α-gallium(III) oxide (space group R-3c, No. 167), interstitial Si atom, charge +4, no free-carrier scattering, 1e20 defects/cm³; PBEsol (partly with r²SCAN force constants) + T-matrix and Boltzmann transport (remark: the same calculation in r2SCAN missed its lab check on dopants that give free carriers; the defect's scattering is probably a little low); mean phonon-defect scattering rate at 1.5 THz (force-constant perturbation only) 16 ns⁻¹; mean phonon-defect scattering rate at 2 THz (force-constant perturbation only) 53 ns⁻¹; mean phonon-defect scattering rate at 3 THz (force-constant perturbation only) 300 ns⁻¹; mean phonon-defect scattering rate at 4 THz (force-constant perturbation only) 170 ns⁻¹; mean phonon-defect scattering rate at 6 THz (force-constant perturbation only) 210 ns⁻¹; mean phonon-defect scattering rate at 8 THz (force-constant perturbation only) 250 ns⁻¹
zinc(II) oxide (ZnO), interstitial Fe atom, charge +2, 4 unpaired electrons, no free-carrier scattering, 1e20 defects/cm³; PBEsol (partly with r²SCAN force constants) + T-matrix and Boltzmann transport (remark: the same calculation in r2SCAN missed its lab check on dopants that give free carriers; the defect's scattering is probably a little low; leaves out scattering by the defect's spin or reorientation; the longest shear waves are probably too slow; sensitive to a small gap between the defect's levels); mean phonon-defect scattering rate at 0.5 THz (force-constant perturbation only) 0.034 ns⁻¹; mean phonon-defect scattering rate at 1 THz (force-constant perturbation only) 0.85 ns⁻¹